DFT results

Formula	Symmetry	Method	Lowest zone-center optical phonon frequency (negative if imaginary) [1/cm]
beryllium mercury zinc telluride Be$_{2}$HgZnTe$_{4}$	Cm	hybrid DFT (HSE06)	30.64